Calculated properties

r2SCAN predicts that CaSO4 (I41/amd) has an optical permittivity ε_opt of 2.63, a lowest optical phonon frequency ω_opt(Γ) of 86 1/cm and a highest Γ-point phonon frequency including LO–TO splitting of 1255 1/cm. Experimentally, CaSO4 (anhydrite, Cmcm) has an electronic permittivity of 2.5 (polycrystal, at optical frequencies).